Task: estimate the rev-vdW-DF2 result for the surface reaction of acac ligands with adsorbed N₂H₄ to adsorbed Hacac and NH₂NH on Ni(111) (Hacac: acetylacetone (enol), acac: acetylacetonate).
Answer: N–H distance in the transition state, breaking bond 1.51 Å, length of the forming O-H bond in the transition state 1.10 Å, modulus of the imaginary harmonic frequency of the transition structure on a rigid slab 136 cm⁻¹, net charge on the adsorbate at the saddle point (Bader partitioning) -0.90 e and ΔZPE‡ (forward) -0.11 eV

Task: estimate the ωB97M-V//PBE0-D3(BJ) result for gaseous NiMe2(cod) (cod: 1,5-cyclooctadiene).
Answer: ground-state spin multiplicity, M = 2S + 1 1

Task: estimate the r²SCAN result for Rh_Zr substitutional defect in amorphous Zr₄₁Si₁₁N₄₈ (mean over sites) (remark: not checked against measurements; a learned potential made the glass; some hops don't start from their lowest state; sites were chosen for an easy hop of the host's atom).
Answer: vacancy exchange barrier with a neighboring Zr vacancy 1.25 eV

Task: estimate the optB88-vdW//r2SCAN+rVV10 result for the reaction Hf(NMe2)4 → Hf(NMe2)3* + NMe2* (Hf(NMe2)4 = tetrakis(dimethylamido)hafnium) at a full inhibitor layer of CF3COOH (bound by CF3COOH → C2O2F3* + ½ H2; 6.1 per nm²) on Cu(111) (clean surface) (1.48 nm² cell) (remark: not checked against measurements; a lower path may exist; from a constrained structure, not a true saddle; the adsorbed precursor is ionized, so this holds only at about one per cell; the inhibitors move aside, over an unknown barrier).
Answer: barrier height measured from the adsorbed state 4.88 eV

Q: What does HSE06 on r2SCAN geometries give for an O atom (bonded to 3 In and 1 Ga; to 2 In and 1 Ga without the defect; 2.51 Å from the defect) at interstitial H (charge -1; as H on metal; nearest metals In at 1.9 Å, In at 2.0 Å, Ga at 2.8 Å, Ga at 3.0 Å and In at 3.5 Å) in amorphous phase of In-Ga-Zn-O with 3:2:1 cation stoichiometry (remark: such values missed their lab check; a learned potential made the glass; the structure isn't a minimum in HSE06; usually not the lowest form at this charge)?
A: The ¹⁷O NMR quadrupolar coupling parameter C_Q is -3.01 MHz.

Task: estimate the r2SCAN+rVV10 result for a surface O atom (bonded to 3 Mo, and to Si of the adsorbate; 0.3 Å above the adsorbate-free surface's top heavy atom) beside reacted SiCl4 (split into Cl3Si (on O) and Cl (on Mo)) on half-monolayer (2×1) phase of O in triply coordinated sites on Mo(110) (coverage 0.89 per nm²) (remark: other products may be lower).
Answer: shortest O-Mo bond distance 2.17 Å, maximum bond distance r_max(O–Mo) 2.27 Å and O–Si bond length to the adsorbate 1.64 Å

Task: estimate the HSE06 on r2SCAN geometries result for InP (F-43m) with Be on 3.7% of the In sites (7.3×10²⁰ cm⁻³) (periodic array of neutral dopants, at the undoped r2SCAN+rVV10 lattice, no spin-orbit coupling) (remark: not checked against measurements).
Answer: free-hole-to-acceptor ratio p/NA 1 and theoretical forbidden energy gap of the dopant-free host 1.401 eV

Q: What does r2SCAN+rVV10 give for yttrium-doped tetragonal Hf₀.₅Zr₀.₅O₂ (space group P42/nmc) with Y on 6.25% of its cation sites and compensating vacancies on 1.56% of its O sites (clamped to the polar phase's (001) plane at -3% biaxial strain, in its own lowest orientation, one quasi-random Hf15Zr15Y2O63 cell)?
A: The CN_eff(Y) is 7.6, the average length of bonds to Y is 2.288 Å, the CN_eff(Hf) is 6.6, the average length of bonds to Hf is 2.123 Å, the CN_eff(Zr) is 6.8 and the average length of bonds to Zr is 2.143 Å.

Q: What does r2SCAN+rVV10 give for the reaction O-H* + Ru(EtCp)2 → O-Ru(EtCp)* + EtCpH (Ru(EtCp)2 = bis(ethylcyclopentadienyl)ruthenium) at a full inhibitor layer of acetylacetone (enol) (bound by Hacac → C5H7O2* + H*; 0.7 per nm²) on amorphous SiO2 with 4.1 OH per nm² (1.45 nm² cell) (remark: one patch of a glass that a learned potential made; the slab has a lower form)?
A: The TS bond length of the reacting H–C pair is 1.43 Å, the TS bond length of the reacting Ru–O pair is 2.22 Å, the TS bond length of the reacting O–H pair is 1.18 Å, the shortest reacting Ru–C distance at the TS (of 5) is 2.25 Å and the longest of 5 reacting Ru–C distances in the TS geometry is 3.03 Å.

Q: What does r2SCAN+rVV10//rev-vdW-DF2 give for the reaction Ta(N(CH3)2)4(NH)* → Ta(N(CH3)2)3(NH)* + N(CH3)2* on N-terminated ε-TaN(10-11) (remark: this method puts whole depositions too far uphill)?
A: The ΔE_rxn (species adsorbed separately) is -2.11 eV.

Q: What does r²SCAN give for orthorhombic Pca2_1 ZrO₂:Al (6.25% of cation sites) with compensating vacancies on 1.56% and additional uncompensated vacancies on 3.12% of the O sites (stress-free, one quasi-random Zr30Al2O61 cell) (remark: not checked against measurements)?
A: The a-axis length is 5.258 Å, the unit-cell edge b is 5.046 Å and the unit-cell edge c is 5.059 Å.

Task: estimate the ωB97M-V//r2SCAN+rVV10 result for the reaction B2H6 → B2H5* + H* (opening one of the surface's Si-Si bonds) on Si(100)-(2×1), with one Cl on each dimer atom (1.18 nm² cell) (remark: r2SCAN+rVV10 missed its lab check on barriers).
Answer: barrier height measured from the adsorbed state 2.80 eV and ETS relative to the separated reactants 2.59 eV

Task: estimate the B3LYP-D4/C-PCM result for the oxidation of the germanium model compound GeH₂F–GeH₃ at its Ge–Ge bond by the HO₂⁻ anion in water (3 further explicit waters, etchant at 1 mol/L, multistep oxidation) (remark: this method missed its lab check; ωB97M-V's barriers for Ge and SiGe are far above those from measured etch rates).
Answer: Gibbs free energy at 25 °C of the upper point relative to the lower point (points taken from the ωB97M-V barrier) 69.4 kJ/mol

Q: What does RPBE give for an O vacancy near the o-Hf₀.₅Zr₀.₅O₂(100)/a-Al₂O₃ interface (0.0 Å into the amorphous Al2O3 from interface 1, total charge 0, reaction: among the atoms of the O vacancy + H2, a step that breaks Al-H and Al-H and forms Zr-H and Hf-H) (remark: one path at one site in one model; a more direct path may be much lower; a higher saddle may be missing; more than one step, with one saddle converged; not checked against measurements)?
A: The energy of the transition state with respect to the neutral site plus free H₂ is 0.38 eV.

Task: estimate the HSE06-D3(BJ)//r2SCAN+rVV10 result for the reaction O-H* + O-Mg(C5H5)* → (O)2Mg* + CpH (later ligand exchange; following O-H* + MgCp2 → O-Mg(C5H5)* + CpH; the grafted Mg is bonded to one O and one OH of the surface) on non-crystalline InGaZnO₄ with 6.9 surface OH per nm² (1.16 nm² cell) (remark: not checked against measurements; may be largely strain; one patch of a glass that a learned potential made).
Answer: ΔE to the non-interacting products (reaction energy) 1.29 eV, energy change of reaction up to the adsorbed products 0.41 eV and desorption energy of the volatile product 0.88 eV

Q: What does PBE0-D3(BJ) give for the gas-phase reaction Zr(NiPr2)(OMe)3 → ZrH(OMe)3 + iPrN=CMe2 (remark: not checked against measurements; the saddle lies below the separated products)?
A: The one-step enthalpy of the transition state relative to the reactants at 298 K is 155.5 kJ/mol and the single-step entropy of activation, ΔS‡, at 298 K and 1 bar is -31 J/(mol K).

Task: estimate the RPBE//rev-vdW-DF2 result for the reaction Ir(EtCp)(cod)* + O* → Ir(EtCp)* + cyclo[CH(O)CH2CH2CHCHCH2CH2CH]* on Ir(111) (cod: 1,5-cyclooctadiene) (remark: the path may rise further; only an estimate, as no saddle converged).
Answer: barrier height from the separately adsorbed reactants 0.85 eV

Q: What does r2SCAN+rVV10 give for monoclinic (P21/c) ZrO₂ with Ge on 6.25% of the cation sites, the dopants successively filling adjacent cation planes perpendicular to the polar phase's b axis (stress-free, Zr30Ge2O64 cell)?
A: The mean net Bader charge of Ge is 2.52 e, the mean net Bader charge of Zr is 2.68 e and the mean net Bader charge of O is -1.34 e.

Task: estimate the r2SCAN+rVV10 result for a free-standing (110)-cut membrane of rutile-structured GeO₂ (P42/mnm) comprising 2 cationic layers (bare) (remark: not checked against measurements).
Answer: cation Bader charge averaged over cation layer 1 on both sides (layer 1 = outermost) 2.51 e

Q: What does r2SCAN+rVV10 give for anatase TiO₂:Hf (1 Hf_Ti per 8 f.u.) (stress-free, space group P-42m) (remark: not checked against measurements)?
A: The normalized projection of the VBM onto O atoms is 0.97 and the relative contribution of Ti orbitals to the CB edge is 0.97.

Task: estimate the r2SCAN+rVV10 result for a C atom (bonded to 2 C and S) of intact adsorbed PhSH on non-crystalline HfO₂ carrying 6.7 OH per nm² of surface (coverage 0.84 per nm²) (remark: one small patch, and a learned potential made the glass).
Answer: minimum bond distance r_min(C–C) 1.39 Å, longest C–C bond 1.40 Å, C-S bond distance 1.77 Å and z − z(top heavy atom of the adsorbate-free surface) -0.1 Å

Q: What does PBEsol + Boltzmann transport with a constant mean free path give for Cd1 Hf2 in No. 139 (r2SCAN structure) (remark: not checked against measurements)?
A: The transverse orbital magnetoresistance Δρ/ρ at Bλ = 100 T nm (averaged over three axes) is 1.4 %, the transverse orbital magnetoresistance Δρ/ρ at Bλ = 1000 T nm (averaged over three axes) is 53 %, the orbital magnetoresistance with field parallel to current (average of three axes, B times mean free path = 100 T nm) is 0.71 % and the orbital magnetoresistance with field parallel to current (average of three axes, B times mean free path = 1000 T nm) is 16 %.

Q: What does r2SCAN + Landauer transport give for the hcp Ru(0001) / 3 atomic planes of Ta-terminated rock-salt TaN(111) / hcp Ru(0001) junction (listed from the bottom up, matched at 4:3:4 surface cells, strained by up to 0.3%, each crystal's close-packed rows turned from the last one's by 30° then 30°) (remark: this method missed its lab check on sharp joins of pure metals; an idealized interface)?
A: The Sharvin-corrected specific resistance is 0.914 fΩ m², the mean probability of electron backscattering at the interface is 60.3 % and the Landauer conductance divided by cross-sectional area is 0.6603 ×10¹⁵ S/m².

Q: What does scalar-relativistic r2SCAN give for an isolated pair of neutral Ga and Lu atoms (lowest electronic state found, spin-unrestricted)?
A: The ⟨S²⟩ at 1.4 Å is 0.00, the ⟨S²⟩ at 1.5 Å is 2.02, the ⟨S²⟩ at 1.6 Å is 2.02, the ⟨S²⟩ at 1.8 Å is 2.02, the ⟨S²⟩ at 2 Å is 2.27 and the ⟨S²⟩ at 2.2 Å is 2.23.

Q: What does r2SCAN on r2SCAN+rVV10 geometries give for a surface W atom (bonded to 10 W, and to F of the adsorbate; 0.1 Å above the adsorbate-free surface's top heavy atom; one of 2 alike) beside adsorbed atomic F on bare W(110) slab (coverage 0.88 per nm²)?
A: The ground-state Bader charge of W is 0.24 e and the net Bader charge of the core-ionized tungsten atom, core-hole charge included is -0.30 e.

Task: estimate the r2SCAN + Landauer transport result for Al substituting for Co at the Σ11 (113)[1-10] symmetric tilt grain boundary in fluorite CoSi2 (2.13 solute atoms per nm²) (remark: this method missed its lab check on pure metals' clean boundaries; may not be converged).
Answer: excess specific resistance relative to the clean boundary 0.32 fΩ m², Sharvin-corrected specific resistance 2.31 fΩ m², mean probability of electron backscattering at the interface 64.9 % and Landauer conductance divided by cross-sectional area 0.2814 ×10¹⁵ S/m²

Task: estimate the rev-vdW-DF2 on r2SCAN+rVV10 geometries result for the reaction Ti-O + H2O → Ti-OH + H-O of one molecule with one Ti-O bond in TiSi₂O₆ in the amorphous state (lowest found in a search over such bonds) (remark: barely checked against measurements; a learned potential made the glass; probably about 0.2 eV too low, to judge by coupled cluster on molecules; the search is unsure in glasses with a metal).
Answer: relative TS energy ΔETS (w.r.t. the gas-phase reactant and guest-free glass) -0.36 eV

Q: What does scalar-relativistic r2SCAN give for a free pair of neutral cobalt and zinc atoms (lowest electronic state found, the interaction energy over the bare nuclei's repulsion) (remark: not checked against measurements; r2SCAN's free Co atom has a configuration that isn't the lowest in CCSD(T))?
A: The screening function of the repulsive pair potential at 0.9 Å is 0.0111, the screening function of the repulsive pair potential at 1 Å is 0.00753, the screening function of the repulsive pair potential at 1.1 Å is 0.00513, the screening function of the repulsive pair potential at 1.2 Å is 0.00352, the screening function of the repulsive pair potential at 1.3 Å is 0.00242 and the screening function of the repulsive pair potential at 1.4 Å is 0.00164.

Q: What does HSE06 on r2SCAN geometries give for an O atom (bonded to 2 In, 1 Ga and 1 Zn; 3.92 Å from the defect) at interstitial H (charge -1; as H on metal; nearest metals In at 1.9 Å, In at 2.1 Å, In at 2.9 Å, In at 3.2 Å and In at 3.7 Å) in amorphous In-Ga-Zn oxide (In:Ga:Zn = 3:1:1) (remark: such values missed their lab check; a learned potential made the glass; usually not the lowest form at this charge; includes a lasting rearrangement of the glass)?
A: The ¹⁷O NMR quadrupolar coupling parameter C_Q is 3.11 MHz.

Q: What does LDA give for anatase TiO₂:Zr (1 Zr_Ti per 8 f.u.) ((001) film at +2% biaxial strain, space group P2, the ideal anatase cell's axes a ≤ b, single domain at 0 K and fixed strain) (remark: the same calculation in r2SCAN+rVV10 missed its lab check; the cell is polar, so this may be a frozen ferroelectric's response)?
A: The secant permittivity along the film normal between ±1 MV/cm is 30.0, the field-induced polarization perpendicular to the film at 1 MV/cm is 2.57 μC cm⁻² and the stored energy density at an out-of-plane field of 1 MV/cm is 1.29 J/cm³.

Task: estimate the ωB97X-D3(BJ) result for the silyl-transfer reaction AlH(CH₃)₂ + SiHCl₃ → Al(SiCl₃)(CH₃)₂ + H₂ in the gas phase.
Answer: ΔS_rxn at 298 K and 1 bar -35.4 J/(mol K) and zero-point energy correction to the reaction enthalpy -10.8 kJ/mol

Task: estimate the rev-vdW-DF2 with HSE06 band edges result for Sn on Se's site in cristobalite-like GeSe2 in I-42d (with the pure elements as reservoirs) (remark: not converged with the cell's size; not checked against measurements).
Answer: defect formation enthalpy with the Fermi energy at midgap 0.57 eV and thermodynamically stable charge state at EF = E_VBM + Eg/2 0.00 e